Computed values

## K2NiF4-type ZrBa2O4
r2SCAN results
m_h* (harmonic average over directions): 1.591 m_e

## TlHgRbCl6 (#149)
BLYP results
remark: doubtful
m_h* (harmonic average over directions): 4.395 m_e